DFT results

| compound | space group | system | functional | remark | result | observed |
|---|---|---|---|---|---|---|
| Fe3Ru6Ti2HfC3 | No. 12 | - | r2SCAN | - | near-Fermi-level density of states (DOS, window half-width ≈ 0.4 eV) 0.419 states/eV per atom; energy relative to the composition-weighted average of HfRu2FeC and TiRu2FeC in their P4/mmm forms 2.868 meV per atom | - |
| ZnPd7As2Te2 | No. 12 | Ni_Pd (6-fold site), 1 in 28 | PBEsol | - | near-Fermi-level density of states (DOS, window half-width ≈ 0.4 eV) 0.445 states/eV per atom | - |
| Fe2ErB2(100) surface | No. 139 | 3.6 Å film | PBEsol+SOC | - | near-Fermi-level density of states (DOS, window half-width ≈ 0.2 eV) 1.759 states/eV per atom; largest local spin magnetic moment μ_spin 2.264 μB; magnitude of the largest atomic orbital magnetic moment 3.324 μB | - |
| PdMg2 | No. 141 | neutral V_Pd, 48-atom cell, Mg-rich | r2SCAN | - | energy of formation 0.36 eV | - |
| face-centered cubic Ir | - | - | rSCAN | - | near-Fermi-level density of states (DOS, window half-width ≈ 0.4 eV) 0.911 states/eV per atom | - |
| low cristobalite (SiO2) | - | (001) surface plane, 5.3 Å film | HSE06 | - | E_vac − E_VBM 9.09 eV | SiO2 (amorphous): ionisation energy = 9.4 eV |
| ordered CoAl0.5Ga0.5 | No. 225 | - | r2SCAN | - | cell volume per atom 11.4 A^3/atom | - |
| BaSc2S3 | P-3m1 | (11-20) surface, 9.5 Å film | vdW-DF3-opt2 | doubtful: it includes the strain energy of another functional's geometry | specific surface energy 0.96 J/m^2 | - |
| Cu3BiY2O6 | No. 12 | - | PBEsol | - | formation energy from the elements -1.89 eV/atom | - |
| Zr4RuAlC2 | P-6m2 | N substituting for C, 1 in 8 | HSE06 | doubtful: the cells may differ in a second way, such as a distortion that only some of them made, so their differences needn't come from the stated change | near-Fermi-level density of states (DOS, window half-width ≈ 0.4 eV) 0.387 states/eV per atom | - |
| In7Ir2Ca(100) surface | No. 139 | 4.6 Å film | PBEsol | - | electron work function 3.85 eV | - |
| PdSr3Ba2 | No. 71 | - | PBEsol | - | cell volume per atom 47.3 A^3/atom | - |
| AlHf3CN | No. 164 | neutral V_Hf (next to 6 N), 48-atom cell, from the pure elements | HSE06 | doubtful: it includes the strain energy of another functional's geometry | energy of formation 2.45 eV | - |
| AlIn2Sb3(010) surface | No. 44 | 6.8 Å film | PBEsol | - | E_vac − E_VBM 4.70 eV | - |
| AgNbTaS4 | - | neutral V_Nb in a sheet, 28-atom cell | r2SCAN | - | near-Fermi-level density of states (DOS, window half-width ≈ 0.4 eV) 0.452 states/eV per atom | - |
| Nb2CaSrO6 | No. 121 | Bi_Ca, 1 in 4 | optB88-vdW | - | near-Fermi-level density of states (DOS, window half-width ≈ 0.4 eV) 0.332 states/eV per atom | - |
| Co4Rh | No. 139 | - | BEEF-vdW | doubtful: it includes the strain energy of another functional's geometry | formation energy from the elements 0.07 eV/atom | - |
| SnSi10C | Pm | neutral C vacancy, 48-atom cell, from the pure elements | SCAN+rVV10 | doubtful: it includes the strain energy of another functional's geometry | energy of formation -1.00 eV | - |
| Ba2GaSnAs | P21/m | - | PBEsol | - | min. optical phonon freq. at Γ (imag. as negative) 40.75 cm⁻¹ | - |
| CoInSb | No. 216 | Ir_Co, 1 in 8 | HSE06 | - | substitutional energy -1.20 eV | - |
| SmCu2In | Fm-3m | (110) surface, 4.7 Å film | PBEsol | not the ground state | spin polarization around the Fermi energy 79.77 % | - |
| Pt2Mo2NbW3 | No. 24 | - | PET-OMAD-S (machine-learned potential) | - | formation energy from the elements -0.07 eV/atom | - |
| Co2Fe | No. 123 | neutral V_Fe, 24-atom cell | PBEsol | - | near-Fermi-level density of states (DOS, window half-width ≈ 0.4 eV) 0.973 states/eV per atom; spin polarization around the Fermi energy -63.87 %; total magnetic moment per cell 46.14 μB; largest local spin magnetic moment μ_spin 2.722 μB | - |
| Bi3Ca3As2PSe3 | No. 8 | - | AM05 | doubtful: it includes the strain energy of another functional's geometry | formation energy from the elements -0.92 eV/atom | - |